DFT results

## tetragonal GeO$_{2}$, aluminum incorporated on the germanium sublattice neighboring gallium incorporated on the germanium sublattice ($\mathrm{Al_{Ge}}$–$\mathrm{Ga_{Ge}}$), charge -1, spin 1/2, about Cs symmetry, nucleus: Ge with 6 O at 1.83 to 1.95 Å, 1.95 Å from the atom with the most spin
HSE06 results
remark: the isotropic part lacks core polarization
principal ⁷³Ge hyperfine value (smallest in size): 8.00 MHz
principal ⁷³Ge hyperfine value (middle in size): 8.39 MHz
principal ⁷³Ge hyperfine value (largest in size): 9.09 MHz

## diamond-cubic Ge, platinum substitutional ($\mathrm{Pt_{Ge}}$), at the measured lattice, charge +1, spin 1/2, about C3v symmetry, nucleus: Ge with 1 Pt at 2.41 Å and 3 Ge at 2.46 Å, 2.41 Å from the atom with the most spin
HSE06 results
remark: sensitive to the k-mesh; rough, as it's sensitive to the k-mesh; the isotropic part lacks core polarization
principal ⁷³Ge hyperfine value (smallest in size): -56.6 MHz
principal ⁷³Ge hyperfine value (middle in size): -56.6 MHz
principal ⁷³Ge hyperfine value (largest in size): -87.0 MHz